Formula & Space group & System & Functional & Result \\
\hline
Sr$_{3}$Al$_{2}$P$_{4}$ & Pnnm & at 300 kelvin & r2SCAN+rVV10 & lattice thermal conductivity (a) 3.2 W/(m K); lattice thermal conductivity (b) 3.0 W/(m K); lattice thermal conductivity (c) 7.2 W/(m K) \\
KSi$_{2}$N$_{3}$ & Cmc2$_{1}$ & - & DFT-r2SCAN & mean phonon frequency (K) 210 cm-1; mean phonon frequency (Si) 523 cm-1; mean phonon frequency (N) 625 cm-1 \\
Ba$_{2}$MgAs$_{2}$ & Cmc2$_{1}$ & - & HSE06 with spin–orbit coupling & undoped carriers of each sign (900 K) 1.1e+16 per cm³ \\
Sr$_{2}$Ag$_{2}$ZrS$_{5}$ & C2/m & - & DFT-r2SCAN & energy above hull 13 meV/atom; cohesive energy 4.54 eV/atom; density 4.73 g/cm³ \\